According to DD-RSH-CAM, the As(Zn) defect in ordered Mg0.25Zn0.75Se (P-43m, cubic) (chemically ordered alloy) has a distance from the As atom to its nearest neighbour, Se (charge 0) of 2.52 Å, a displacement of the As atom from the lattice site (charge 0) of 0.66 Å, a distance from the As atom to its nearest neighbour, Se (charge -1) of 2.55 Å, a displacement of the As atom from the lattice site (charge -1) of 0.84 Å, a distance from the As atom to its nearest neighbour, Zn (charge -2) of 2.46 Å and a displacement of the As atom from the lattice site (charge -2) of 1.29 Å.